DFT results

compound, symmetry, system, functional, result
MoTiV2O8, "Cm, No. 8", -, MACE-MPA-0 (machine-learned potential), bulk modulus B 141 GPa
B2 AuCd, -, +2.4% biaxial strain in the (001) plane, revPBE, lowest zone-centre optic mode frequency (negative when imaginary) 108.8 cm^-1